We ran r²SCAN+rVV10//rev-vdW-DF2 on the reaction MoCp(CO)2(NO)(g) + 7/2 O3(g) → Mo(s) + 4 CO2(g) + 3 CO(g) + 1/2 N2(g) + 5/2 H2O(g) (remark: this method missed its lab check, putting depositions too far uphill) and found that its electronic reaction energy is -26.33 eV, its reaction free energy with each gas at 1 bar (200 °C) is -30.10 eV, its reaction free energy with each gas at 1 bar (300 °C) is -30.88 eV and its reaction free energy with each gas at 1 bar (400 °C) is -31.65 eV. When the reaction 1/3 [CuCl]3(g) + 1/2 chd(g) → Cu(s) + 1/2 C6H6(g) + HCl(g) (chd: 1,3-cyclohexadiene) is calculated with optB88-vdW//rev-vdW-DF2 (remark: this method missed its lab check, putting depositions too far uphill), the electronic reaction energy is -0.29 eV, the reaction free energy with each gas at 1 bar (200 °C) is -0.71 eV, the reaction free energy with each gas at 1 bar (300 °C) is -0.79 eV and the reaction free energy with each gas at 1 bar (400 °C) is -0.86 eV. When the deposition reaction Ti(C6H6)2 + 2 SiH3CH3 → TiSi2 + C6H6 + 4 C2H2 + 5 H2 (solid TiSi2, all other species gaseous) is calculated with RPBE//rev-vdW-DF2 (remark: this method missed its lab check, putting depositions too far uphill), the electronic reaction energy is 8.49 eV, the reaction free energy with each gas at 1 bar (200 °C) is 3.20 eV, the reaction free energy with each gas at 1 bar (300 °C) is 2.26 eV and the reaction free energy with each gas at 1 bar (400 °C) is 1.30 eV. When the reaction MoOCl4(g) + 4 SiH2I2(g) → MoSi2(s) + SiCl4(g) + SiI2(g) + H2O(g) + 6 HI(g) is calculated with r²SCAN+rVV10//rev-vdW-DF2 (remark: this method missed its lab check, putting depositions too far uphill), the electronic reaction energy is 1.32 eV, the reaction free energy with each gas at 1 bar (200 °C) is -1.05 eV, the reaction free energy with each gas at 1 bar (300 °C) is -1.51 eV and the reaction free energy with each gas at 1 bar (400 °C) is -1.98 eV. We ran r²SCAN+rVV10//rev-vdW-DF2 on the reaction 2 Ni(dmap)2(g) + 7 Al(CH3CH(CH2)CH3)3(g) → Ni2Al3(s) + 4 Al(CH3CH(CH2)CH3)2(dmap)(g) + 13 CH3C(CH2)CH3(g) + 13/2 H2(g) (dmap: 1-dimethylamino-2-propoxide) (remark: this method missed its lab check, putting depositions too far uphill) and found that its electronic reaction energy is -1.25 eV, its reaction free energy with each gas at 1 bar (200 °C) is -12.98 eV, its reaction free energy with each gas at 1 bar (300 °C) is -15.05 eV and its reaction free energy with each gas at 1 bar (400 °C) is -17.14 eV. We ran rev-vdW-DF2 on the reaction Ru(dmpd)2(g) + H2(g) → Ru(s) + 2 Hdmpd(g) (Hdmpd: 2,4-dimethyl-1,3-pentadiene, dmpd: 2,4-dimethylpentadienyl) (remark: this method missed its lab check, putting depositions too far uphill) and found that its electronic reaction energy is -1.22 eV, its reaction free energy with each gas at 1 bar (200 °C) is -1.63 eV, its reaction free energy with each gas at 1 bar (300 °C) is -1.75 eV and its reaction free energy with each gas at 1 bar (400 °C) is -1.87 eV. We ran optB88-vdW//rev-vdW-DF2 on the reaction Pt(MeCp)(CH3)3(g) + CH3CH2OH(g) → Pt(s) + cyclo[C(CH2)CHCHCHCH](g) + CH3CHO(g) + 3 CH4(g) (remark: this method missed its lab check, putting depositions too far uphill) and found that its electronic reaction energy is -1.14 eV, its reaction free energy with each gas at 1 bar (200 °C) is -3.26 eV, its reaction free energy with each gas at 1 bar (300 °C) is -3.64 eV and its reaction free energy with each gas at 1 bar (400 °C) is -4.02 eV. We ran r²SCAN+rVV10//rev-vdW-DF2 on the reaction Ir(C2H4)2(acac)(g) + 9/2 CH3OH(g) → Ir(s) + Hacac(g) + 9/2 HCHO(g) + 4 CH4(g) (Hacac: acetylacetone (enol), acac: acetylacetonate) (remark: this method missed its lab check, putting depositions too far uphill) and found that its electronic reaction energy is 0.39 eV, its reaction free energy with each gas at 1 bar (200 °C) is -2.89 eV, its reaction free energy with each gas at 1 bar (300 °C) is -3.44 eV and its reaction free energy with each gas at 1 bar (400 °C) is -3.98 eV. We ran RPBE//rev-vdW-DF2 on the heterogeneous reaction ZrI4(gas) + 2 SiHCl3(gas) + 4 H2(gas) → ZrSi2(solid) + 6 HCl(gas) + 4 HI(gas) (remark: this method missed its lab check, putting depositions too far uphill) and found that its electronic reaction energy is 7.45 eV, its reaction free energy with each gas at 1 bar (200 °C) is 5.34 eV, its reaction free energy with each gas at 1 bar (300 °C) is 4.93 eV and its reaction free energy with each gas at 1 bar (400 °C) is 4.52 eV. When the reaction WF6(g) + 3/2 N2H4(g) → W(s) + 3/2 N2(g) + 6 HF(g), per W atom deposited is calculated with RPBE//rev-vdW-DF2 (remark: this method missed its lab check, putting depositions too far uphill), the electronic reaction energy is 1.88 eV, the reaction free energy with each gas at 1 bar (200 °C) is -1.83 eV, the reaction free energy with each gas at 1 bar (300 °C) is -2.53 eV and the reaction free energy with each gas at 1 bar (400 °C) is -3.23 eV. When cobalt deposition via CoH(PF3)4(g) + 2 O2(g) → Co(s) + 4 POF3(g) + 1/2 H2(g) is calculated with rev-vdW-DF2 (remark: this method missed its lab check, putting depositions too far uphill), the electronic reaction energy is -8.99 eV, the reaction free energy with each gas at 1 bar (200 °C) is -9.85 eV, the reaction free energy with each gas at 1 bar (300 °C) is -10.03 eV and the reaction free energy with each gas at 1 bar (400 °C) is -10.19 eV. We ran RPBE//rev-vdW-DF2 on the reaction 5 Mo(C6H6)2(g) + Si3H8(g) → Mo5Si3(s) + 10 C6H6(g) + 4 H2(g) (remark: this method missed its lab check, putting depositions too far uphill) and found that its electronic reaction energy is -12.44 eV, its reaction free energy with each gas at 1 bar (200 °C) is -17.71 eV, its reaction free energy with each gas at 1 bar (300 °C) is -18.78 eV and its reaction free energy with each gas at 1 bar (400 °C) is -19.84 eV.